DFT results

MgZnSn2As4 in I-4, on the lattice of MgCdSn2As4 / HSE06 / calculated band gap: 0.6 eV
AlCd2AgSe4 in No. 121 / r2SCAN / lowest zone-centre optic mode frequency (negative when imaginary): 33.76 cm-1
ordered Hf0.5Zr1.5CN in No. 47 / PBEsol / lowest zone-centre optic mode frequency (negative when imaginary): 143.1 cm-1 / electron-phonon coupling parameter: 0.434 / mean free path of electrons at 300 K: 9.544 nm
CuYTe2 in No. 156 / PBEsol / volume per atom: 27 A^3/atom